With r2SCAN0, we obtain for LaAl intermetallic (space group Cmcm) an energy of formation of -0.55 eV per atom.